Simulation summary

tetragonal scheelite KO4I(0 0 1) slab, 9.7 Å slab by PBE -> VBM depth below vacuum 7.84 eV
ordered PbS0.5Se0.5(11-20) slab (space group P3m1, trigonal), 5.0 Å slab by SCAN -> VBM depth below vacuum 4.65 eV